First-principles data

r²SCAN+D4 predicts that Mg<sub>5</sub>S<sub>2</sub>Te<sub>3</sub> (I-4m2) has a mean atomic volume of 28.5 Å3/atom.
rVV10 gives HfSnS<sub>2</sub>Te<sub>2</sub> (P3m1) a mean atomic volume of 27.9 Å3/atom.